First-principles data

DFT-HSE06 run on triclinic GaAlSTeSe in No. 1 (remark: doubtful: it includes the strain energy of another functional's geometry) finished: energy of mixing ΔE_mix (reference states: GaAlSSe2 and GaAlSTe2, both in space group Cc) = 9.300 meV per atom
MS2 run on triclinic Ga2Al2S2TeSe3 in No. 1 (remark: doubtful: it includes the strain energy of another functional's geometry) finished: energy of mixing ΔE_mix (reference states: GaAlSSe2 and GaAlSTe2, both in space group Cc) = 3.194 meV per atom